Simulation summary

The (110) surface of MgZn2Te3 (C2221) (17.7 Å film) was studied in PBEsol, where its ionization potential equals 5.6 eV. Within optPBE-vdW, a (11$\bar{2}$0)-oriented Y$_3$Se$_2$ surface (R$\bar{3}$m, no. 166) (film thickness 7.8 Å) is found to have a work function of 3.2 eV.